## Rb2SeBr6 (space group Fm-3m)
r2SCAN+rVV10 results
magnetic moment: 0.00 μB/atom

## TbSF (space group No. 62)
PBE results
remark: 4f moments left out
magnetic moment: 0.00 μB/atom

## GeReO4 (space group No. 13)
r2SCAN results
magnetic moment: 0.00 μB/atom

## Na3AlF6 (space group No. 225)
r2SCAN0 results
magnetic moment: 0.00 μB/atom